DFT results

DD-PBE0 on HSE06 geometries predicts that a complex of a substitutional Zr impurity at the Hf site and a substitutional Sc impurity at the Hf site in baddeleyite-type HfO2 (charge 0, spin 1/2, about C1 symmetry, nucleus: Hf with 7 O at 2.03 to 2.21 Å, 2.14 Å from the atom with the most spin) (remark: the isotropic part lacks core polarization) has an isotropic component of the ¹⁷⁷Hf hyperfine tensor of -18.5 MHz and a dipolar ¹⁷⁷Hf hyperfine coupling constant T (A∥ = a_iso + 2T) of -0.77 MHz.